formula & space group & functional & result \\
\hline
NbNi3Pd2 & Cmmm & r2SCAN meta-GGA & C11 293 GPa; C12 167 GPa; C13 175 GPa; C22 298 GPa; C23 172 GPa; C33 271 GPa \\
tetragonal Al2Y2La & #127 & r2SCAN meta-GGA & ε_2^inter(0.5 eV) 86; ε_2^inter(0.75 eV) 54; ε_2^inter(1 eV) 36; ε_2^inter(1.25 eV) 26; ε_2^inter(1.5 eV) 18; ε_2^inter(2 eV) 12 \\
C8H12N2NiO4S2 & P21 & r2SCAN+rVV10 & principal EFG component V_zz at the Ni site -5.53 ×10²¹ V/m²; electric field gradient asymmetry η at the nickel nucleus 0.39; Ni quadrupolar coupling constant C_Q (absolute value) 21.7 MHz; highest pure quadrupole resonance frequency of nickel 11.1 MHz \\
monoclinic C14H9BrN2O2 & #4 & r2SCAN+rVV10 & E_f -0.07 eV atom⁻¹ \\